cubic W [Pm-3n], A15 structure, in tension along [111], other stresses relaxed; r²SCAN; length of the most stretched W–W bond at 12.5% tensile strain: 3.002 angstrom; length of the most stretched W–W bond at 15% tensile strain: 3.035 angstrom; length of the most stretched W–W bond at 17.5% tensile strain: 3.066 angstrom; length of the most stretched W–W bond at 20% tensile strain: 3.099 angstrom; length of the most stretched W–W bond at 22.5% tensile strain: 3.134 angstrom